First-principles data

Task: estimate the DFT (r2SCAN) result for a Ga atom (bonded to 5 O; 3.79 Å from the defect) at interstitial H (charge -1; as H on metal; nearest metals In at 1.7 Å, Zn at 2.5 Å, Ga at 2.7 Å, Ga at 2.7 Å and Ga at 3.6 Å) in non-crystalline InGaZnO$_4$ formed by cooling at 3 kelvin per picosecond (remark: not checked against measurements; a learned potential made the glass; usually not the lowest form at this charge; includes a lasting rearrangement of the glass; without the cell's charged background, about 0.2 eV higher per unit of positive charge; with the core hole its sign may differ).
Answer: initial-state Ga 1s core-level shift (CLS) from the mean Ga binding energy in the defect-free film -0.34 eV and initial-state Ga 1s core-level shift (CLS) from the same atom's binding energy in the pristine structure -0.09 eV

Q: What does DFT (r2SCAN) give for a Ga atom (bonded to 4 O; 2.54 Å from the defect) at interstitial H (charge -1; as H on metal; nearest metals Ga at 1.6 Å, Ga at 2.5 Å, Ga at 2.6 Å, Ga at 2.8 Å and Ga at 3.7 Å) in non-crystalline Ga$_2$O$_3$ (remark: not checked against measurements; a learned potential made the glass; usually not the lowest form at this charge; includes a lasting rearrangement of the glass; without the cell's charged background, about 0.2 eV higher per unit of positive charge; with the core hole its sign may differ)?
A: The initial-state Ga 1s core-level shift (CLS) from the mean Ga binding energy in the defect-free film is 0.32 eV and the initial-state Ga 1s core-level shift (CLS) from the same atom's binding energy in the pristine structure is 0.05 eV.